DFT results

| Compound | Symmetry | Case | Functional | WF [eV] |
|---|---|---|---|---|
| GaSe | - | neutral Ga-site vacancy in a sheet, supercell of 36 atoms | GGA-PBEsol | 5.64 |
| PtPdSi₂ | #26 | (010)-oriented surface, t_film = 12.1 Å | GGA-PBEsol | 4.85 |